Computed values

Formula; Space group; System; Theory; Remark; Result
Pt3Ga; I4/mcm; (101) surface, 6.7 Å film; DFT-PBEsol; doubtful: the cells may differ in a second way, such as a distortion that only some of them made, so their differences needn't come from the stated change; E_vac − EF 5.29 eV
ordered GaP0.25As0.375Sb0.375; Pm; substitutional Ge on the Ga site (site 1 of 8), site fraction 1/16; DFT-r2SCAN; -; "lattice parameter a 8.218 Å; lattice parameter b 4.123 Å; c-axis lattice parameter 11.58 Å; average of the 4 shortest interatomic distances from the doping site 2.567 Å; volume change per atom 0.879 %"